First-principles data

DD-PBE0 on HSE06 geometries predicts that N_O–H_i in α-Al2O3 (-1 charge state, S = 1/2, symmetry close to C1) (remark: this charge is never the stable one) has a summed spin population Σρ(Al) of 0.01 electrons, a summed spin population Σρ(H) of 0.67 electrons, a summed spin population Σρ(N) of 0.00 electrons and a summed spin population Σρ(O) of 0.32 electrons.
binary-encounter-Bethe (BEB) theory on Hartree-Fock orbitals with an ωB97M-V threshold predicts that gaseous LuMe3 (name: trimethyllutetium) (remark: not checked against measurements; Hartree-Fock's electronic state may differ from DFT's) has a 10 eV total electron ionisation (EI) cross-section of 0.455 Å², a 12 eV total electron ionisation (EI) cross-section of 1.28 Å², a 15 eV total electron ionisation (EI) cross-section of 2.97 Å², a 20 eV total electron ionisation (EI) cross-section of 6.36 Å², a 30 eV total electron ionisation (EI) cross-section of 10.5 Å² and a 50 eV total electron ionisation (EI) cross-section of 13.6 Å².
RPBE on rescaled rev-vdW-DF2 geometries predicts that Ti in place of one Co atom in the top plane of the ferromagnetic Co(0001) surface (remark: the same calculation in rev-vdW-DF2 missed its lab check on pure metals) has a substitution energy ΔE_sub (Ti source: solid Ti, Co sink: bulk ferromagnetic Co) of -0.60 eV and a segregation energy ΔE_seg referenced to a like site 4.0 Å beneath the surface (negative values favour this site) of -0.09 eV.
ωB97M-V//ωB97X-D3(BJ) gives the gas-phase dissociative electron attachment e⁻ + Ru(EtCp)Et(CO)2 → RuEt(CO)2 + EtCp⁻ (remark: not checked against measurements) a thermochemical threshold at 0 K of 2.08 eV.
transition-state theory on r2SCAN+rVV10 gives the reaction Mo(NtBu)2(NMe2)2 → Mo(NtBu)2(NMe2)* + NMe2* (Mo(NtBu)2(NMe2)2 = bis(tert-butylimido)bis(dimethylamido)molybdenum) on a-MoO3 surface (4.1 OH nm⁻²) representing the native oxide of molybdenum (1.46 nm² surface unit cell, gas-phase pressure of 10 Pa) (remark: this method missed its lab check on sticking probabilities; an electron probably moves on adsorption; from a constrained structure, not a true saddle; one patch of a glass that a learned potential made; the adsorbed molecule is an ion; with estimated vibrations) a log10(A / s⁻¹) for the reaction from the adsorbed state at 250 °C of 9.3 and a log10 of the surface reaction rate constant relative to the adsorbed state, k in s⁻¹, T = 250 °C of 0.9.
optB88-vdW//r2SCAN+rVV10 predicts that the reaction O-H* + HfCp2Cl2 → O-Hf(C5H5)2Cl* + HCl (HfCp2Cl2 = dichlorobis(cyclopentadienyl)hafnium) at a full inhibitor layer of butanethiol (bound by BuSH + OH* → C4H9S* + H2O; 3.3 per nm²) on amorphous HfO2 with 6.7×10¹⁴ OH/cm² (1.19 nm² of surface per supercell) (remark: not checked against measurements; from a constrained structure, not a true saddle; one patch of a glass that a learned potential made; the products lie above the transition state; the top may be a constrained point on the way into the layer) has a ΔE‡ relative to the separated reactants of 0.65 eV and an E_TS(inhibited) − E_TS(uninhibited), each at its best site of 1.33 eV.
ωB97X-D3(BJ) gives gaseous SnClBr⁻ (doublet, anion of: bromochlorotin) a zero point energy (ZPE) of 0.035 eV.
ωB97M-V//ωB97X-D3(BJ) predicts that gaseous TaMe (name: methyltantalum) has a change in electronic energy from triplet to quintet of 0.49 eV.
HSE06 ΔSCF on r2SCAN geometries predicts that an O atom (neighbours Ga at 1.89 Å (which has 4 O), In at 2.07 Å (4 O), In at 2.30 Å (6 O); 2.07 Å from the defect) at an O vacancy (charge +2; the missing O was bonded to 4 In; nearest metals In at 2.1 Å, In at 2.2 Å, In at 2.6 Å, In at 2.9 Å and In at 3.5 Å) in a-InGaZnO (In:Ga:Zn = 2:1:1) (remark: not checked against measurements; a learned potential made the glass; without the cell's charged background, about 0.2 eV higher per unit of positive charge) has an O 1s XPS binding energy shift vs. the mean over O atoms in the defect-free film of 0.47 eV.
DFT (r2SCAN) gives an O atom (bonded to 3 In; 3.75 Å from the defect) at interstitial H (charge -1; as a hydroxyl; nearest metals Ga at 2.4 Å, In at 2.8 Å, In at 3.0 Å, In at 3.1 Å and In at 3.1 Å) in a-InGaZnO (In:Ga:Zn = 10:1:1) (remark: such values missed their lab check; a learned potential made the glass; metals trap two of the electrons, and in HSE06 such forms are almost never as stable as charge +1; includes a lasting rearrangement of the glass) a C_Q(¹⁷O) of 5.11 MHz and an asymmetry η_Q of the quadrupole coupling tensor of 0.43.
DFT (r2SCAN) gives an In atom (bonded to 6 O; 3.62 Å from the defect) at an O vacancy (charge 0; the missing O was bonded to 1 Ga and 3 Zn; nearest metals Ga at 1.4 Å, Zn at 1.7 Å, Zn at 2.0 Å, Zn at 2.2 Å and In at 2.9 Å) in amorphous In-Ga-Zn oxide (In:Ga:Zn = 1:1:2) (remark: not checked against measurements; a learned potential made the glass; with the core hole its sign may differ) an initial-state In 1s core-level binding energy shift relative to the In average in the defect-free film of -0.30 eV and an initial-state In 1s core-level binding energy shift relative to the same atom in the defect-free structure of 0.01 eV.
ωB97M-V//r2SCAN+rVV10 gives the reaction O-AlMe2* + H2O → O-AlMe(OH)* + CH4 (co-reactant's ligand exchange; following O-H* + AlMe3 → O-AlMe2* + CH4; the grafted Al is bonded to one O and one OH of the surface) on a-InGaZnO4 surface, OH coverage 6.9 nm⁻² (slab model with a 1.16 nm² lateral cell) (remark: r2SCAN+rVV10 missed its lab check on barriers; one patch of a glass that a learned potential made; other bonds change too; the barrier may be largely the molecule's release from another site) an energy barrier measured from the adsorbed state of 0.97 eV, a ΔE_TS with reactants at infinite separation as reference of 0.17 eV and a reverse barrier from the adsorbed products of 1.07 eV.